Within TM, a (100)-oriented surface of KAg3Te2 [C2/m, monoclinic] (15.7 Å film) is found to have an electron affinity of 3.65 eV.

A (111)-oriented surface of Mg2C (magnesium methanide) [Fm-3m, cubic] (9.4 Å film) was studied in BEEF-vdW, where its electron affinity equals 2.72 eV.

A (010)-oriented surface of BiIn3S6 [P2_1/m, monoclinic] (3.9 Å film) was studied in r2SCAN, where its electron affinity equals 4.10 eV.

Within r2SCAN, a (11-20)-oriented surface of Y2LuScO6 [P-6m2, hexagonal] (3.6 Å film) is found to have an electron affinity of 1.82 eV.

A (11-20)-oriented surface of GaB2P2Sb [P3m1, trigonal] (7.2 Å film) was studied in r2SCAN+D4, where its electron affinity equals 4.56 eV.

A (100)-oriented surface of PbSnSe2 [P4/nmm, tetragonal] (8.5 Å film) was studied in r2SCAN, where its electron affinity equals 3.61 eV.

Within r2SCAN, a (110)-oriented surface of BaAs2Te2Se6 [P-1, triclinic] (4.3 Å film) is found to have an electron affinity of 3.40 eV.

Within MS-PBEl, a (101)-oriented surface of LaAuO [P4/nmm, tetragonal] (10.6 Å film) is found to have an electron affinity of 3.17 eV.

Within LDA, a (11-20)-oriented surface of MgHgZn2S4 [R3m, rhombohedral] (3.9 Å film) is found to have an electron affinity of 3.55 eV.

A (101)-oriented surface of Cu2ZnI4 [I-42m, tetragonal] (10.6 Å film) was studied in r2SCAN, where its electron affinity equals 2.91 eV.

The (10-10) surface of hexagonal BaBr2 [P-62m] (7.3 Å film) was studied in vdW-DF-cx, where its electron affinity equals 2.16 eV.

Within HSE06, the (001) surface of wolframite-type FeMoO4 [P2/c] (7.3 Å film) (remark: doubtful: the cells may be in different spin or electronic states, so their differences needn't come from the stated change) is found to have an electron affinity of 5.33 eV.